First-principles data

Q: What does RPBE ΔSCF on r²SCAN+rVV10 geometries give for a surface Mo atom (bonded to O, H and 10 Mo, and to N of the adsorbate; 1.1 Å below the adsorbate-free surface's top heavy atom) beside the adsorbed product of the step N2H4 → NHNH2* + H* (N2H4 dissociates at a bond to H) on Mo(110) with one threefold-site O atom per two top-layer Mo atoms (2×1 periodicity) (coverage 0.89 per nm²) (remark: the product may have lower forms)?
A: The Mo 3d5/2 binding energy (referenced to the Fermi level, calibrated to one measured line) is 228.19 eV and the E_B(Mo 3d5/2) − E_B(substrate Mo 3d5/2) is 0.29 eV.